Simulation summary

Within r²SCAN+U, Fe2(TeO3)3 (Pnma) is found to have a m$_{e}$* of 4.80 m₀.

C$_{6}$H$_{19}$N$_{4}$O$_{7}$P (P2$_{1}$) was studied in r²SCAN+rVV10, where its effective mass of electrons along the crystallographic b axis equals 5.8 m₀ and its electron effective mass at 7° from the a axis equals 15 m₀.

Sc2Mg2Au3 (R-3m) was studied in r²SCAN (remark: metallic, and in good metals electrons carry most of the heat), where its ratio of bulk modulus to shear modulus equals 2.54, its speed of sound (longitudinal) equals 3.74 km/s, its transverse sound velocity equals 1.90 km/s, its average sound velocity equals 2.13 km/s, its Debye temp. equals 232 K and its κ$_{L}$,min equals 0.56 W/m-K.

Within r²SCAN+rVV10, TlHgScBr$_{6}$ (thallium mercury scandium bromide) (P312) is found to have an effective mass of holes in the a–b plane of 1.3 m₀ and a c-axis hole effective mass of 0.81 m₀.